At the DFT-PBEsol level, La3RuGa2Zn3 (P-62m) shows a density of states within about 0.2 eV of the Fermi energy of 0.870 states/eV per atom, a Voigt–Reuss–Hill shear modulus of 29.73 GPa, an isotropic Young's modulus in the Voigt–Reuss–Hill (VRH) scheme of 77.09 GPa, an elastic tensor component C$_{11}$ of 81.80 GPa, an elastic tensor component C$_{12}$ of 44.36 GPa and an elastic tensor component C$_{13}$ of 51.98 GPa.
At the DFT-PBEsol level, hexagonal Ni$_7$Ti (P$\bar{6}$m2, no. 187) shows a density of states within about 0.2 eV of the Fermi energy of 1.501 states/eV per atom, a DOS spin polarization near E$_F$ of -44.93 %, a Voigt–Reuss–Hill shear modulus of 82.72 GPa, an isotropic Young's modulus in the Voigt–Reuss–Hill (VRH) scheme of 220.7 GPa, an elastic tensor component C$_{11}$ of 340.6 GPa and an elastic tensor component C$_{12}$ of 174.3 GPa.
At the r2SCAN-L level, tetragonal Pd$_2$FeTi (I4/mmm, no. 139) shows a density of states within about 0.2 eV of the Fermi energy of 0.670 states/eV per atom, an average Fermi velocity of 3.761 10⁵ m/s, a DOS spin polarization near E$_F$ of -39.32 % and a largest atomic spin magnetic moment of 2.769 μB.
According to DFT (LDA), orthorhombic Ni$_2$Hf$_2$SiGe$_3$ (Amm2, no. 38) has a density of states within about 0.2 eV of the Fermi energy of 0.289 states/eV per atom.
At the r2SCAN+D3(BJ)-ATM level, tetragonal Zn$_5$RuSc (P4/mmm, no. 123) shows a density of states within about 0.2 eV of the Fermi energy of 0.552 states/eV per atom.
At the rMS-RPBEl level, Ru3PtGa4 (R-3m) shows a density of states within about 0.2 eV of the Fermi energy of 0.286 states/eV per atom.
According to mBEEF, cubic PdIrBa$_2$O$_6$ (Fm$\bar{3}$m, no. 225) has a density of states within about 0.2 eV of the Fermi energy of 1.351 states/eV per atom.
According to DFT-HSE06, Hf5S4 (I4/m) (remark: doubtful) has a density of states within about 0.2 eV of the Fermi energy of 0.301 states/eV per atom.